{"compound": "CaTh(AsO4)2", "space_group": "I-4m2", "method": "DFT (r2SCAN)", "density [g/cm³]": 5.45, "energy above competing phases [meV/atom]": -48, "cohesive energy [eV/atom]": 5.59, "experimental value": "Ca0.5Th0.5AsO4 (alloy, zircon, I41/amd): density 5.479 g/cm³ (directly measured density)"}